{"compound": "TlErS2", "space_group": "R-3m", "method": "r²SCAN", "ΔEf [eV/atom]": -1.74}